At the PBE level, MnPtNi2 intermetallic [Pmm2] (-2.4% biaxial strain in the (010) plane) shows a total magnetic moment per atom of 1.2 μB/atom. According to HSE03, a 2D sheet of ZrPtS2Se2 has a VBM depth below vacuum of 5.8 eV. According to GFN1-xTB (tight binding), Ga6NP5 [C222] (+1.2% biaxial strain in the (001) plane) has a V/N of 21 Å^3/atom. According to PET-OMat-S (machine-learned potential), thallium bismuth telluride (TlBiTe2) [R-3m] has an elastic stiffness constant C44 of 18.55 GPa, a Voigt-Reuss-Hill Poisson ratio ν_VRH of 0.283, a longitudinal sound velocity v_l (polycrystalline) of 2.450 km s⁻¹, a transverse acoustic velocity v_T in polycrystalline form of 1.348 km s⁻¹ and a Debye characteristic temperature from elastic data of 134.7 K.